First-principles data

## SiO2 (P6322), Pd substituting for Si, 1 in 12
r2SCAN results
remark: doubtful
net spin moment of the cell: 2 μB
largest spin moment on one atom: 1.015 μB